First-principles data

Q: What does r2SCAN meta-GGA give for Ca at the Pd position (site 2 of 2) in D022 TaPd$_{3}$ (1 out of 27)?
A: The substitution energy is 2.48 eV.

Q: What does HSE06 hybrid DFT give for Ta at the W position in monoclinic Mo1 S1 Te3 W1 (space group Cm) (1 out of 4)?
A: The calculated highest occupied to lowest unoccupied eigenvalue gap is 0.000 eV.

Q: What does r2SCAN+SOC give for the neutral Rh vacancy in cubic Ga1 Rh1 V6 (space group Pm-3) (32-atom simulation cell)?
A: The N(E) within ~0.4 eV of E$_{F}$ is 1.104 states/eV per atom.

Task: estimate the HISS result for a (100) film of V3Ga2 (about 10 Å thick, with In for the outermost Ga).
Answer: calculated band-gap energy 0.00 eV

Task: estimate the PET-MAD-S 1.6 (machine-learned potential) result for tetragonal Au4 Cu5 Pt1 (space group P4/mmm).
Answer: bulk modulus B 141 GPa

Q: What does r2SCAN meta-GGA give for a (1 0 1)-oriented surface of tetragonal Hf4 P1 Si1 (space group P4/mcc) (t$_{film}$ = 10.1 Å)?
A: The calculated band-gap energy is 0.00 eV.

Task: estimate the SevenNet-0 (machine-learned potential) result for a neutral Se-on-Pt antisite (site 3 of 4) in Pt2Se3Te (space group P3m1) (36-atom cell, from the pure elements) (remark: doubtful: it includes the strain energy of another functional's geometry).
Answer: formation enthalpy 1.76 eV

Q: What does GGA-PBEsol give for N at the C position (site 2 of 4) in hexagonal C7 Nb2 W5 (space group P-6m2) (14.3% N doping)?
A: The N(E) within ~0.4 eV of E$_{F}$ is 0.270 states/eV per atom.

Task: estimate the r2SCAN+SOC result for the (100) surface of La2NBi (space group P4/nmm) (9.5 Å film) (remark: doubtful: it includes the strain energy of another functional's geometry).
Answer: γ$_{surf}$ 0.83 J m-2

Task: estimate the r2SCAN meta-GGA result for Al at the Ga position (5-fold site) in orthorhombic Cu1 Ga2 Pt1 Sr1 (space group Cmme) (1 out of 12).
Answer: a 6.257 Å, lattice parameter b 6.272 Å, lattice parameter c 9.871 Å, ⟨d$_{NN}$⟩ (dopant site, 5-fold coordination) 2.488 Å and per-atom volume change ΔV/V$_{0}$ 0.147 %

Task: estimate the DFT-LDA result for the (010) surface of GaAlAsSb (space group Cm) (8.0 Å film) (remark: doubtful: it includes the strain energy of another functional's geometry).
Answer: γ$_{surf}$ 0.60 J m-2

Task: estimate the MACE-MPA-0 (machine-learned potential) result for Si at the Al position (next to 9 Al and 3 Cu) in trigonal Al4 Co1 Cu1 (space group P3m1) (1 out of 16).
Answer: substitution energy 0.37 eV